Simulation summary

According to DFT-PBEsol, NbTi₃Si₂Ge₂ [#25] (+1.6% isotropic strain within the (001) plane) has a density of states within about 0.2 eV of the Fermi energy of 0.511 states/eV per atom, a strain energy of 6.945 meV atom⁻¹ and a direction-averaged in-plane stress σ_ip (positive for tension) of 4.618 GPa.